DFT results

Compound, Functional, Remark, "E_th (thermochemical, 0 K) [eV]"
the gas-phase dissociative electron attachment e⁻ + MnBr(CO)2 → Mn(CO)2⁻ + Br, B2GP-PLYP-D3(BJ)//ωB97X-D3(BJ), not checked against measurements; spin-contaminated; a ground state's spin is unsure, 3.06